First-principles data

optB88-vdW//rev-vdW-DF2 gives Cu(CH3N(CH3)CH2C(CH3)O)(dmap) adsorbed on Al-terminated θ-CuAl2(001) (dmap: 1-dimethylamino-2-propoxide) (remark: the same calculation in rev-vdW-DF2 missed its lab check; a bond is so stretched that an adsorbate may be little more than its pieces; some starts fell apart, so it may be short-lived) a ΔE_f (vs. Cu(s), CH4(g), H2O(g), NH3(g), H2(g)) of 5.58 eV.